Calculated properties

| Crystal | Symmetry | Case | Functional | Remark | Result |
|---|---|---|---|---|---|
| Cs4 O4 Ru1(100) | I4/m, #87 | film thickness 8.5 Å | DFT-PBEsol | not the ground state | E_vac − E_CBM 1.19 eV |
| Cr1 N5 Ti4 | I4/mmm, #139 | - | DFT (r2SCAN) | not the ground state | net spin moment 0.24 μB/atom |
| In1 O3 Sc1 | R3, #146 | neutral V_In defect (site 2 of 2), supercell size: 40 atoms, reference: pure elements | MACE-MPA-0 (machine-learned potential) | - | E_f 6.21 eV |
| Cd1 Pb2 Se2 Te1 | P-3m1, #164 | neutral V_Cd defect, supercell size: 24 atoms, reference: pure elements | DFT (r2SCAN) | - | E_f 2.18 eV |
| B2 Ta3 | - | (101) slab, ca. 9 Å thick, outermost tantalum exchanged for vanadium | DFT-PBEsol | - | density of states N(E) averaged over approximately E_F ± 0.2 eV 0.580 states/eV per atom |
| La1 Pd1 Rh1 Si2(100) | I-4m2, #119 | film thickness 4.1 Å | DFT (r2SCAN) | - | density of states N(E) averaged over approximately E_F ± 0.2 eV 0.852 states/eV per atom |
| Hf1 S6 Sn1 Ti1 | Cm, #8 | neutral V_S defect (next to 1 Sn and 2 Ti), supercell size: 27 atoms, reference: pure elements | rVV10 | - | E_f 1.42 eV |
| Au1 Ga1 Zr4 | P4/mcc, #124 | - | hybrid DFT (HSE06) | - | density of states N(E) averaged over approximately E_F ± 0.4 eV 0.933 states/eV per atom |